At the r2SCAN+rVV10 level, the reaction P=O + HF → P(F)-OH of one molecule with one P=O bond in Si28B6P4O75 glass (a borophosphosilicate with Si, B and P in the atomic proportions 14:3:2) (at one 1.45 Å bond picked for a low transition state, with the attacked P bonded to 4 O, and the double bond's O to 1 P, in the product) (remark: the glass is a bond-switching model) shows a net atomic charge on the attacked P (Bader) of 3.80 e, a Bader charge of the double-bond O of -1.39 e, a Bader effective charge of the F atom originating from the molecule of -0.83 e and a Bader charge on the transferred H atom of 0.67 e.

At the r2SCAN+rVV10 level, the reaction P-O + H2O → P-OH + H-O of one molecule with one P-O bond in PSG with a cation fraction P/(P + Si) of 1/9 (model Si32P4O74) (at one 1.58 Å bond picked for a low transition state and for a low product, with the attacked P bonded to 4 O, and the leaving O to 1 P and 1 Si at an angle of 147° to the bond, before the molecule comes) (remark: the glass is a bond-switching model) shows a net atomic charge on the attacked P (Bader) of 3.76 e and a leaving O Bader charge of -1.60 e.